Simulation summary

ZnHgS2 in P-4m2, no. 115 was studied in r2SCAN meta-GGA (remark: signs depend on the cell's orientation), where its electrons' part of the Pockels coefficient (r51) equals 3.06 pm/V and its electrons' part of the Pockels coefficient (r13) equals 3.07 pm/V. Within r2SCAN and r2SCAN+rVV10, In2Mg3Se6 in R3, no. 146 (remark: signs depend on the cell's orientation) is found to have an electrons' part of the Pockels coefficient (r33) of -2.70 pm/V, an electrons' part of the Pockels coefficient (r11) of -1.78 pm/V, an electrons' part of the Pockels coefficient (r13) of 0.76 pm/V, an electrons' part of the Pockels coefficient (r51) of 0.77 pm/V, an electrons' part of the Pockels coefficient (r22) of -0.01 pm/V and an electrons' part of the Pockels coefficient (r41) of 0.00 pm/V. ZnMg4Se5 in R3m, no. 160 was studied in r2SCAN and r2SCAN+rVV10 (remark: signs depend on the cell's orientation), where its electrons' part of the Pockels coefficient (r22) equals -1.15 pm/V, its electrons' part of the Pockels coefficient (r33) equals 1.06 pm/V, its electrons' part of the Pockels coefficient (r13) equals -0.62 pm/V and its electrons' part of the Pockels coefficient (r51) equals -0.64 pm/V. La2SeSF2 in P4mm, no. 99 was studied in r2SCAN meta-GGA (remark: signs depend on the cell's orientation), where its electrons' part of the Pockels coefficient (r13) equals -0.26 pm/V, its electrons' part of the Pockels coefficient (r33) equals 0.08 pm/V and its electrons' part of the Pockels coefficient (r51) equals -0.33 pm/V. GaInMgSe4 in I-4, no. 82 was studied in r2SCAN and r2SCAN+rVV10 (remark: signs depend on the cell's orientation), where its electrons' part of the Pockels coefficient (r41) equals 2.85 pm/V, its electrons' part of the Pockels coefficient (r63) equals 2.98 pm/V, its electrons' part of the Pockels coefficient (r13) equals 0.02 pm/V and its electrons' part of the Pockels coefficient (r51) equals 0.02 pm/V. Within r2SCAN and r2SCAN+rVV10, SiP2Se6 in R3, no. 146 (remark: signs depend on the cell's orientation) is found to have an electrons' part of the Pockels coefficient (r22) of 2.41 pm/V, an electrons' part of the Pockels coefficient (r33) of 1.20 pm/V, an electrons' part of the Pockels coefficient (r41) of 0.00 pm/V, an electrons' part of the Pockels coefficient (r11) of 0.08 pm/V, an electrons' part of the Pockels coefficient (r13) of -0.02 pm/V and an electrons' part of the Pockels coefficient (r51) of -0.03 pm/V. Within r2SCAN and r2SCAN+rVV10, Si2Te3S in Cm, no. 8 (remark: signs depend on the cell's orientation) is found to have an electrons' part of the Pockels coefficient (r11) of 1.65 pm/V, an electrons' part of the Pockels coefficient (r33) of -1.26 pm/V, an electrons' part of the Pockels coefficient (r31) of 0.95 pm/V, an electrons' part of the Pockels coefficient (r42) of -0.72 pm/V, an electrons' part of the Pockels coefficient (r23) of -0.43 pm/V and an electrons' part of the Pockels coefficient (r13) of -0.02 pm/V. GaPO3Se in P1, no. 1 was studied in r2SCAN meta-GGA (remark: signs depend on the cell's orientation), where its electrons' part of the Pockels coefficient (r53) equals -1.31 pm/V, its electrons' part of the Pockels coefficient (r31) equals -1.02 pm/V, its electrons' part of the Pockels coefficient (r62) equals 0.88 pm/V, its electrons' part of the Pockels coefficient (r21) equals 0.98 pm/V, its electrons' part of the Pockels coefficient (r13) equals 0.15 pm/V and its electrons' part of the Pockels coefficient (r63) equals -0.55 pm/V. LaP3O9 in C2221 was studied in r2SCAN meta-GGA (remark: signs depend on the cell's orientation), where its electrons' part of the Pockels coefficient (r63) equals 0.24 pm/V, its electrons' part of the Pockels coefficient (r41) equals 0.26 pm/V and its electrons' part of the Pockels coefficient (r52) equals 0.26 pm/V. Within r2SCAN meta-GGA, dravite tourmaline NaMg3Al6Si6O31B3H4 (remark: signs depend on the cell's orientation) is found to have an electrons' part of the Pockels coefficient (r33) of -0.32 pm/V, an electrons' part of the Pockels coefficient (r22) of -0.18 pm/V, an electrons' part of the Pockels coefficient (r13) of 0.03 pm/V and an electrons' part of the Pockels coefficient (r51) of 0.03 pm/V. Within r2SCAN meta-GGA, TaLaCa2N4 in Pmn2_1, no. 31 (remark: signs depend on the cell's orientation) is found to have an electrons' part of the Pockels coefficient (r33) of -1.67 pm/V, an electrons' part of the Pockels coefficient (r23) of 0.78 pm/V, an electrons' part of the Pockels coefficient (r13) of 0.57 pm/V, an electrons' part of the Pockels coefficient (r42) of 0.72 pm/V and an electrons' part of the Pockels coefficient (r51) of 0.58 pm/V. Al2ZnSeS3 in P1, no. 1 was studied in r2SCAN meta-GGA (remark: signs depend on the cell's orientation), where its electrons' part of the Pockels coefficient (r41) equals 1.35 pm/V, its electrons' part of the Pockels coefficient (r52) equals 1.36 pm/V, its electrons' part of the Pockels coefficient (r63) equals 1.35 pm/V, its electrons' part of the Pockels coefficient (r51) equals -0.19 pm/V, its electrons' part of the Pockels coefficient (r53) equals 0.20 pm/V and its electrons' part of the Pockels coefficient (r11) equals 0.15 pm/V. Within r2SCAN and r2SCAN+rVV10, MgInGaTe4 in I-4 (remark: signs depend on the cell's orientation) is found to have an electrons' part of the Pockels coefficient (r63) of -4.90 pm/V, an electrons' part of the Pockels coefficient (r41) of -4.79 pm/V, an electrons' part of the Pockels coefficient (r51) of 1.41 pm/V and an electrons' part of the Pockels coefficient (r13) of 1.44 pm/V. Within r2SCAN meta-GGA, lithium niobate-type zinc metagermanate (remark: signs depend on the cell's orientation) is found to have an electrons' part of the Pockels coefficient (r33) of 0.04 pm/V, an electrons' part of the Pockels coefficient (r22) of -0.09 pm/V, an electrons' part of the Pockels coefficient (r13) of -0.16 pm/V and an electrons' part of the Pockels coefficient (r51) of -0.17 pm/V. r-BN in R3m was studied in r2SCAN and r2SCAN+rVV10 (remark: signs depend on the cell's orientation), where its electrons' part of the Pockels coefficient (r22) equals -2.84 pm/V, its electrons' part of the Pockels coefficient (r33) equals -1.93 pm/V, its electrons' part of the Pockels coefficient (r51) equals 0.16 pm/V and its electrons' part of the Pockels coefficient (r13) equals 0.09 pm/V. RbCa(CO3)F in P-62m was studied in r2SCAN meta-GGA (remark: signs depend on the cell's orientation), where its electrons' part of the Pockels coefficient (r11) equals -0.79 pm/V. Within r2SCAN and r2SCAN+rVV10, KP (potassium monophosphide) in P2_12_12_1, no. 19 (remark: signs depend on the cell's orientation) is found to have an electrons' part of the Pockels coefficient (r41) of 0.59 pm/V, an electrons' part of the Pockels coefficient (r63) of 0.35 pm/V and an electrons' part of the Pockels coefficient (r52) of 0.35 pm/V. Within r2SCAN and r2SCAN+rVV10, W2MoS6 in P-6m2 (remark: signs depend on the cell's orientation) is found to have an electrons' part of the Pockels coefficient (r22) of 0.29 pm/V. BiTa3P6O24 in R3, no. 146 was studied in r2SCAN meta-GGA (remark: signs depend on the cell's orientation), where its electrons' part of the Pockels coefficient (r33) equals 0.41 pm/V, its electrons' part of the Pockels coefficient (r11) equals 0.27 pm/V, its electrons' part of the Pockels coefficient (r13) equals -0.16 pm/V, its electrons' part of the Pockels coefficient (r41) equals 0.00 pm/V, its electrons' part of the Pockels coefficient (r51) equals -0.17 pm/V and its electrons' part of the Pockels coefficient (r22) equals -0.17 pm/V. Within r2SCAN meta-GGA, YAlO3 (yttrium monoaluminate) in Pmc2_1, no. 26 (remark: signs depend on the cell's orientation) is found to have an electrons' part of the Pockels coefficient (r33) of -0.25 pm/V, an electrons' part of the Pockels coefficient (r23) of 0.02 pm/V, an electrons' part of the Pockels coefficient (r13) of 0.15 pm/V, an electrons' part of the Pockels coefficient (r51) of 0.16 pm/V and an electrons' part of the Pockels coefficient (r42) of 0.02 pm/V. RhAlCa2O5 in Cmc2_1, no. 36 was studied in r2SCAN meta-GGA (remark: signs depend on the cell's orientation), where its electrons' part of the Pockels coefficient (r33) equals -0.07 pm/V, its electrons' part of the Pockels coefficient (r42) equals -0.76 pm/V, its electrons' part of the Pockels coefficient (r13) equals 0.31 pm/V, its electrons' part of the Pockels coefficient (r51) equals 0.42 pm/V and its electrons' part of the Pockels coefficient (r23) equals -0.66 pm/V. Nd4Na5Si4O16F in I-4, no. 82 was studied in r2SCAN meta-GGA (remark: signs depend on the cell's orientation), where its electrons' part of the Pockels coefficient (r63) equals 0.00 pm/V, its electrons' part of the Pockels coefficient (r41) equals 0.00 pm/V, its electrons' part of the Pockels coefficient (r13) equals 0.13 pm/V and its electrons' part of the Pockels coefficient (r51) equals 0.13 pm/V. Sr3GeSe4 in Pmm2, no. 25 was studied in r2SCAN and r2SCAN+rVV10 (remark: signs depend on the cell's orientation), where its electrons' part of the Pockels coefficient (r51) equals 11.2 pm/V, its electrons' part of the Pockels coefficient (r42) equals 0.70 pm/V, its electrons' part of the Pockels coefficient (r33) equals 4.94 pm/V, its electrons' part of the Pockels coefficient (r13) equals 8.70 pm/V and its electrons' part of the Pockels coefficient (r23) equals 0.68 pm/V. Within r2SCAN meta-GGA, ZnMgO2 in P3m1, no. 156 (remark: signs depend on the cell's orientation) is found to have an electrons' part of the Pockels coefficient (r13) of -0.45 pm/V, an electrons' part of the Pockels coefficient (r51) of -0.43 pm/V, an electrons' part of the Pockels coefficient (r22) of 0.60 pm/V and an electrons' part of the Pockels coefficient (r33) of 0.75 pm/V. Within r2SCAN meta-GGA, Zn3TeS2 in Cc (remark: signs depend on the cell's orientation) is found to have an electrons' part of the Pockels coefficient (r33) of 2.20 pm/V, an electrons' part of the Pockels coefficient (r11) of -1.47 pm/V, an electrons' part of the Pockels coefficient (r62) of 1.55 pm/V, an electrons' part of the Pockels coefficient (r21) of 1.56 pm/V, an electrons' part of the Pockels coefficient (r42) of -1.11 pm/V and an electrons' part of the Pockels coefficient (r51) of -1.07 pm/V. CdMg2Te3 in Cc, no. 9 was studied in r2SCAN and r2SCAN+rVV10 (remark: signs depend on the cell's orientation), where its electrons' part of the Pockels coefficient (r33) equals 3.20 pm/V, its electrons' part of the Pockels coefficient (r21) equals 2.20 pm/V, its electrons' part of the Pockels coefficient (r62) equals 2.19 pm/V, its electrons' part of the Pockels coefficient (r11) equals -2.16 pm/V, its electrons' part of the Pockels coefficient (r23) equals -1.56 pm/V and its electrons' part of the Pockels coefficient (r42) equals -1.55 pm/V. wurtz-stannite CdLi2SiS4 was studied in r2SCAN meta-GGA (remark: signs depend on the cell's orientation), where its electrons' part of the Pockels coefficient (r33) equals -1.46 pm/V, its electrons' part of the Pockels coefficient (r51) equals 0.75 pm/V, its electrons' part of the Pockels coefficient (r23) equals 0.70 pm/V, its electrons' part of the Pockels coefficient (r13) equals 0.73 pm/V and its electrons' part of the Pockels coefficient (r42) equals 0.64 pm/V. Pt4ZrHf2Sb4 in I-42m, no. 121 was studied in r2SCAN meta-GGA (remark: signs depend on the cell's orientation), where its electrons' part of the Pockels coefficient (r41) equals 2.77 pm/V and its electrons' part of the Pockels coefficient (r63) equals 2.67 pm/V. Within r2SCAN meta-GGA, La4Cu4O4SeS3 in P4mm (remark: signs depend on the cell's orientation) is found to have an electrons' part of the Pockels coefficient (r33) of 0.03 pm/V, an electrons' part of the Pockels coefficient (r51) of 0.05 pm/V and an electrons' part of the Pockels coefficient (r13) of 0.04 pm/V. Within r2SCAN and r2SCAN+rVV10, HfP2Se6 in R3 (remark: signs depend on the cell's orientation) is found to have an electrons' part of the Pockels coefficient (r22) of 0.51 pm/V, an electrons' part of the Pockels coefficient (r33) of -0.43 pm/V, an electrons' part of the Pockels coefficient (r41) of 0.00 pm/V, an electrons' part of the Pockels coefficient (r11) of -0.05 pm/V, an electrons' part of the Pockels coefficient (r51) of 0.06 pm/V and an electrons' part of the Pockels coefficient (r13) of 0.04 pm/V. Within r2SCAN meta-GGA, Dion–Jacobson layered perovskite Nb2BiCsO7 (remark: signs depend on the cell's orientation) is found to have an electrons' part of the Pockels coefficient (r33) of 1.58 pm/V, an electrons' part of the Pockels coefficient (r42) of 0.29 pm/V, an electrons' part of the Pockels coefficient (r23) of 0.28 pm/V, an electrons' part of the Pockels coefficient (r51) of -0.02 pm/V and an electrons' part of the Pockels coefficient (r13) of -0.02 pm/V. Within r2SCAN and r2SCAN+rVV10, Mg3Se2S in Cc, no. 9 (remark: signs depend on the cell's orientation) is found to have an electrons' part of the Pockels coefficient (r21) of 0.49 pm/V, an electrons' part of the Pockels coefficient (r33) of 0.71 pm/V, an electrons' part of the Pockels coefficient (r62) of 0.49 pm/V, an electrons' part of the Pockels coefficient (r11) of -0.49 pm/V, an electrons' part of the Pockels coefficient (r13) of -0.35 pm/V and an electrons' part of the Pockels coefficient (r23) of -0.35 pm/V.